DFT results

O at the Au Σ11 (113) symmetric tilt GB with [11̄0] tilt axis (fcc) (one solute atom per 0.71 nm²) was studied in r²SCAN (remark: not checked against measurements), where its E_seg^FS (interstitial site in bulk Au → most stable site on either fracture surface, negative = bound) equals -1.19 eV.